r²SCAN gives Zn₂Sn₂Se₃Te (Cm, No. 8) (remark: doubtful) a static εr of 15.
PBEsol predicts that Na₃LiSr₂O₄ (Cm, No. 8) has a static εr of 13.
PBEsol predicts that Li₂Al₂S₃Se (C2, No. 5) has a static εr of 7.
PBEsol gives AlN (Fm3̄m, No. 225) a static εr of 18. Experiment gives AlN (P63mc) a static permittivity of 8.7 (ceramic, at 1 MHz).
r2SCAN+D3(BJ)-ATM predicts that SrSnO₃ (Cmcm, No. 63) has a static εr of 12. Experiment gives SrSnO3 (Pnma) a static permittivity of 12 (ceramic).
r²SCAN predicts that Mg2NaAlTe4 (I-42m) has a static εr of 7.
r²SCAN gives Mg₄TaNbN₆ (Cm, No. 8) (+0.8% biaxial strain in the (100) plane) a static εr of 10.
PBEsol predicts that BeZn₃S₄ (I4̄2m, No. 121) has a static εr of 9.
PBEsol gives CsLiZnS2 (I-4m2) a static εr of 10.
PBEsol predicts that MgSb₂ (I4₁22, No. 98) (remark: doubtful) has a static εr of 24.
r²SCAN predicts that Sc₄S₃O₅ (Cm, No. 8) has a static εr of 12.
PBEsol gives Rb₂SnTeO₆ (R3, No. 146) a static εr of 8.
PBEsol predicts that GaAl4As5 (Imm2) has a static εr of 12.
PBEsol predicts that FrInO₂ (I4̄2d, No. 122) (-2% uniaxial strain along [100]) has a static εr of 13.
r2SCAN+D3(BJ)-ATM predicts that CsIrTe₂ (P3̄m1, No. 164) has a static εr of 12.
PBEsol gives Ba₄MgS₅ (R3̄m, No. 166) a static εr of 18.
PBEsol gives Mg₂AlGa₃O₈ (R3̄m, No. 166) (+3% shear strain between [11-20] and [1-100]) a static εr of 10.
r2SCAN+D3(BJ) gives CsKNaLiTe₂ (Pmm2, No. 25) a static εr of 9.
PBEsol predicts that RbCdClBr2 (P21/m) (+1.5% biaxial strain in the (001) plane, other dimensions held) has a static εr of 9.
r²SCAN gives SrCa₃TeS₃ (Amm2, No. 38) a static εr of 13.
PBEsol gives Sr₂MgSb₂ (Cmc2₁, No. 36) (remark: doubtful) a static εr of 16.
PBEsol gives Ag₂B₂Te₃Se (C2, No. 5) (remark: doubtful) a static εr of 13.
PBEsol gives CaCu₂SeS (C2/m, No. 12) (remark: doubtful) a static εr of 14.
r²SCAN gives CsMgSbBr6 (P312) a static εr of 9.